DFT results

When Pca2₁ ZrO₂ with 6.25% Nd on cation sites, compensated by vacancies on 1.56% of O sites (on a (111) polar-phase template at +2% epitaxial strain, in its own energetically favored orientation, one Zr₃₀Nd₂O₆₃ quasirandom configuration) is calculated with r2SCAN+rVV10, the average effective coordination number of Nd is 6.6, the average first-shell bond length of Nd is 2.368 angstrom, the average effective coordination number of Zr is 6.5, the average first-shell bond length of Zr is 2.150 angstrom, the average effective coordination number of O is 3.3 and the average first-shell bond length of O is 2.158 angstrom.